First-principles data

Task: estimate the r2SCAN meta-GGA result for rhombohedral CuNi<sub>3</sub>Co<sub>3</sub> (R-3m, No. 166) (remark: the magnetic order is undecided).
Answer: largest site-resolved magnetic moment 1.94 μB, μ<sub>0M</sub> 1.18 T, absolute spin polarisation at the Fermi level 59 % and energy change from FM to the most stable non-FM ordering 0.0 meV per magnetic atom